Computed values

Q: What does DFT-PBEsol give for HfGeO4 [Pmmn] (on the lattice of HfZrO4)?
A: The nearest-neighbor distance averaged over all atoms is 1.996 Å and the avg. NN distance at the Ge site (4 neighbors) is 1.977 Å.

Task: estimate the DFT-PBEsol result for CoRu intermetallic [R-3m, rhombohedral] (on the lattice of CoFe).
Answer: nearest-neighbor distance averaged over all atoms 2.484 Å and avg. NN distance at the Ru site (12 neighbors) 2.490 Å

Q: What does DFT-PBE give for Si2GeSn [P-4m2] (+1.6% uniaxial strain along [110], other dimensions held)?
A: The nearest-neighbor distance averaged over all atoms is 2.511 Å, the minimum first-shell distance around Sn is 2.602 Å and the longest Sn–neighbour distance in the first coordination sphere is 2.602 Å.

Task: estimate the DFT-PBEsol result for In2AlAs2Sb [Imm2, orthorhombic] (on the lattice of In2AlP2Sb).
Answer: nearest-neighbor distance averaged over all atoms 2.536 Å and avg. NN distance at the As site (4 neighbors) 2.549 Å

Q: What does DFT-PBEsol give for a 2D sheet of gallium monosulfide (-1.6% uniaxial strain along a shortest lattice vector)?
A: The nearest-neighbor distance averaged over all atoms is 2.322 Å, the thickness t measured between outermost atomic centres is 4.626 Å, the minimum first-shell distance around Ga is 2.322 Å, the longest Ga–neighbour distance in the first coordination sphere is 2.433 Å and the in-plane lateral strain is 0.415 %.

Task: estimate the DFT-PBEsol result for TaCu intermetallic [R-3m, rhombohedral] (+2.25% biaxial strain in the (0001) plane, other dimensions held).
Answer: nearest-neighbor distance averaged over all atoms 2.805 Å, minimum first-shell distance around Ta 2.805 Å and longest Ta–neighbour distance in the first coordination sphere 2.822 Å

Q: What does DFT-PBE give for ordered InP0.6As0.4 [I-4m2, tetragonal] (+1% uniaxial strain along [100], other dimensions held)?
A: The nearest-neighbor distance averaged over all atoms is 2.615 Å, the minimum first-shell distance around P is 2.600 Å and the longest P–neighbour distance in the first coordination sphere is 2.610 Å.

Task: estimate the DFT-PBEsol result for NbAg intermetallic [P4/mmm, tetragonal] (+3% biaxial strain in the (001) plane, other dimensions held).
Answer: nearest-neighbor distance averaged over all atoms 2.825 Å, minimum first-shell distance around Ag 2.825 Å and longest Ag–neighbour distance in the first coordination sphere 2.998 Å

Task: estimate the DFT-r2SCAN result for the barium tantalum oxide BaTaO3 [Pm-3m, cubic] (on the lattice of BaCeO3).
Answer: nearest-neighbor distance averaged over all atoms 2.405 Å and avg. NN distance at the Ta site (6 neighbors) 2.221 Å

Task: estimate the DFT-PBE result for the calcium bismuth tantalum oxide Ca2BiTaO6 [P4/mmm, tetragonal] (on the lattice of Sr2BiTaO6).
Answer: nearest-neighbor distance averaged over all atoms 2.243 Å and avg. NN distance at the Ca site (12 neighbors) 3.029 Å

Q: What does DFT-PBEsol give for ordered Hf0.5Zr0.5N [P-6m2, hexagonal] (-2.25% uniaxial strain along [1-100], other dimensions held)?
A: The nearest-neighbor distance averaged over all atoms is 2.223 Å, the minimum first-shell distance around N is 2.216 Å and the longest N–neighbour distance in the first coordination sphere is 2.268 Å.

Task: estimate the DFT-PBEsol result for the strontium iron phosphide SrFe2P2 [I4/mmm, tetragonal] (on the lattice of SrFe2As2).
Answer: nearest-neighbor distance averaged over all atoms 2.436 Å and avg. NN distance at the P site (4 neighbors) 2.220 Å

Task: estimate the DFT-PBEsol result for the hafnium platinum silicide Hf3PtSi4 [Pm, monoclinic] (on the lattice of Ti3PtSi4).
Answer: nearest-neighbor distance averaged over all atoms 2.454 Å and avg. NN distance at the Hf site (7 neighbors) 2.622 Å

Q: What does DFT-PBEsol give for CdGePSb [R3m, rhombohedral] (on the lattice of CdGePAs)?
A: The nearest-neighbor distance averaged over all atoms is 2.442 Å and the avg. NN distance at the Sb site (4 neighbors) is 2.620 Å.

Q: What does DFT-PBEsol give for In2GaP2Sb [P3m1, trigonal] (+1.5% shear strain between [0001] and [11-20])?
A: The nearest-neighbor distance averaged over all atoms is 2.497 Å, the minimum first-shell distance around P is 2.356 Å and the longest P–neighbour distance in the first coordination sphere is 2.570 Å.

Q: What does DFT-PBEsol give for Pd2Mg3 intermetallic [P-3m1, trigonal] (on the lattice of Pd2In3)?
A: The nearest-neighbor distance averaged over all atoms is 2.717 Å and the average Mg-site bond length (first coordination sphere) is 2.952 Å.

Q: What does rev-vdW-DF2 give for Ge2SbAuTe5 [P3m1, trigonal] (+2% biaxial strain in the (0001) plane, other dimensions held)?
A: The nearest-neighbor distance averaged over all atoms is 2.975 Å, the minimum first-shell distance around Ge is 2.988 Å and the longest Ge–neighbour distance in the first coordination sphere is 3.054 Å.

Q: What does DFT-PBE give for potassium aluminum tetrafluoride [I-4m2, tetragonal] (+4.5% shear strain between [100] and [001])?
A: The nearest-neighbor distance averaged over all atoms is 1.881 Å, the minimum first-shell distance around F is 1.703 Å and the longest F–neighbour distance in the first coordination sphere is 1.705 Å.

Q: What does DFT-PBEsol give for the indium gallium aluminum arsenide In2Ga3AlAs6 [Cm, monoclinic] (+1.5% biaxial strain in the (001) plane, other dimensions held)?
A: The nearest-neighbor distance averaged over all atoms is 2.503 Å, the minimum first-shell distance around In is 2.599 Å and the longest In–neighbour distance in the first coordination sphere is 2.649 Å.

Q: What does DFT-PBE give for ordered In0.75Ga0.25As [R3m, rhombohedral] (+3.6% uniaxial strain along [0001], other dimensions held)?
A: The nearest-neighbor distance averaged over all atoms is 2.638 Å, the minimum first-shell distance around Ga is 2.550 Å and the longest Ga–neighbour distance in the first coordination sphere is 2.612 Å.

Task: estimate the DFT-PBEsol result for NiAs-type molybdenum mononitride (+1% biaxial strain in the (0001) plane, other dimensions held).
Answer: nearest-neighbor distance averaged over all atoms 2.172 Å, minimum first-shell distance around N 2.172 Å and longest N–neighbour distance in the first coordination sphere 2.172 Å

Q: What does r2SCAN+rVV10 give for Ge4SSe2Te [Pm] (+1.5% uniaxial strain along [100], other dimensions held)?
A: The nearest-neighbor distance averaged over all atoms is 2.527 Å, the minimum first-shell distance around Se is 2.553 Å and the longest Se–neighbour distance in the first coordination sphere is 2.573 Å.

Q: What does DFT-r2SCAN give for the iridium indium phosphide IrInP [F-43m, cubic] (on the lattice of IrInAs)?
A: The nearest-neighbor distance averaged over all atoms is 2.679 Å and the avg. NN distance at the P site (4 neighbors) is 2.679 Å.

Task: estimate the DFT (LDA) result for Pb2AlNbO6 [Pmm2] (+1.5% biaxial strain in the (001) plane, other dimensions held).
Answer: nearest-neighbor distance averaged over all atoms 2.043 Å, minimum first-shell distance around Al 1.926 Å and longest Al–neighbour distance in the first coordination sphere 2.007 Å